First-principles data

Compound & Case & Functional & Hirshfeld spin population per carbonyl ligand (minimum value) & Highest Hirshfeld spin population on one carbonyl ligand \\
\hline
gaseous Fe(dmbd)(CO)3⁺ & doublet, cation of: tricarbonyl(2,3-dimethylbutadiene)iron & ωB97X-D3(BJ) & 0.01 & 0.02 \\
gaseous Co(CF3)(CO)4⁻ & doublet, anion of: tetracarbonyl(trifluoromethyl)cobalt & ωB97X-D3(BJ) & -0.01 & 0.40 \\